Simulation summary

| crystal | symmetry | case | theory | remark | Fermi contact term for ³⁵Cl [MHz] | ³⁵Cl dipolar hyperfine constant T (A∥ = a$_{iso}$ + 2T) [MHz] |
|---|---|---|---|---|---|---|
| 4H-silicon carbide | P6$_3$mc | Cl substitutional on C adjacent to a vacant Si site, 4H polytype, charge 0, spin 1/2, on the hexagonal site of C and the quasi-cubic site of Si, about C1 symmetry, nucleus: Cl with 3 Si at 2.26 to 2.28 Å, part of the defect, 3.02 Å from the atom with the most spin | r²SCAN on HSE06 geometries | the isotropic part lacks core polarization; in a test radical the isotropic part was over 25% off the all-electron value | -3.44 | 0.73 |